Calculated properties

monoclinic Ti4CoS8 [C2/m] / HSE06 (remark: doubtful: it includes the strain energy of another functional's geometry) / E_form -1.4 eV atom⁻¹
GeZrO3 [P4mm] / HSE06 / mean atomic volume 14 Å³ per atom